ordered TlGaSe₀.₅Te₁.₅ (Cmcm)
functional: TASK
calculated electronic band gap: 1.53 eV

NaBiF4 (R-3m), (11-20) surface, 8.0 Å film
functional: HSE06@PBE
calculated electronic band gap: 5.82 eV